NaN$_{3}$ (C2/m) was studied in r2SCAN, where its centre of the most intense infrared absorption band equals 2189 1/cm, its intensity of the strongest infrared line equals 1315 km/mol, its total infrared absorption intensity equals 1654 km/mol and its maximum polar LO phonon wavenumber equals 2272 1/cm.
IrPtCaO$_{6}$ (P-31c) was studied in r2SCAN and HSE06, where its maximum polar LO phonon wavenumber equals 674 1/cm.
NbP$_{2}$S$_{8}$ (P-4n2) was studied in r2SCAN, where its average phonon frequency of the Nb atoms equals 226 1/cm, its average phonon frequency of the P atoms equals 399 1/cm and its average phonon frequency of the S atoms equals 258 1/cm.
Within r2SCAN+rVV10 and r2SCAN, LaK$_{2}$Cl$_{5}$ (Pnma) is found to have a centre of the most intense infrared absorption band of 205 1/cm, an intensity of the strongest infrared line of 201 km/mol, a total infrared absorption intensity of 1219 km/mol and a maximum polar LO phonon wavenumber of 260 1/cm.
Ca3As2P (P-62m) was studied in HSE06 + SOC, where its intrinsic S at 300 K equals -411 μV K⁻¹, its intrinsic S at 600 K equals -275 μV K⁻¹ and its intrinsic S at 900 K equals -225 μV K⁻¹.
Within r2SCAN, NbRuSr$_{2}$O$_{6}$ (I4/m) (at T = 300 K) is found to have a lattice thermal conductivity of 4.5 W/(m·K), a lattice thermal conductivity κ$_{l}$ in the absence of isotopic disorder of 4.5 W/(m·K), a κ$_{L}$ at 100 nm grain size of 3.9 W/(m·K), a lattice thermal diffusivity (D$_{lat}$) of 1.7 mm²/s, a heat capacity at constant volume (C$_{v}$) of 2.66 MJ/(m³ K) and a C$_{v}$-weighted anharmonic phonon linewidth as % of frequency of 2.8.
Within r2SCAN, BiRbO$_{2}$ (C2/c) is found to have a Fröhlich polaron binding energy E$_{p}$ (hole) of 189 meV and a large-polaron binding energy for electrons of 132 meV.
MgSrSbF (P4/nmm) (at T = 600 K) was studied in r2SCAN, where its 100 × F$_{cubic}$/F$_{harmonic}$ at classical thermal displacements equals 28, its percentage contribution of four-phonon processes to the scattering of heat-carrying phonons equals 17 and its tunnelling contribution as a percentage of thermal conductivity equals 10.
Ru$_{2}$SrGe$_{2}$ (I4/mmm) was studied in r2SCAN, where its room-temperature resistivity equals 28 uOhm cm.
trirutile Li$_{2}$GeF$_{6}$ was studied in r2SCAN, where its ε$_{s}$ equals 6.
ilmenite-type ZnSiO$_{3}$ (R-3) (at T = 300 K) was studied in r2SCAN, where its median mean free path (MFP) of heat-conducting phonons equals 48 nm, its thermal-conductivity-weighted median phonon group velocity equals 4.5 km/s and its median phonon lifetime (heat-carrying modes) equals 9.4 ps.
Within r2SCAN and r2SCAN+rVV10, TlF (P4/nmm) is found to have an ion-clamped dielectric constant of 4.47, an ionic dielectric constant of 21.6, a refractive index (RI) of 2.11, a n$_{max}$ − n$_{min}$ of 0.037, a reflectance R (hν < E$_{g}$) of 0.128 and an electronic part of the polarisability (α$_{el}$) of 5.21 Å³ per formula unit. Experimentally, TlF (Pbcm) has a refractive index of 2.055 (at 589 nm).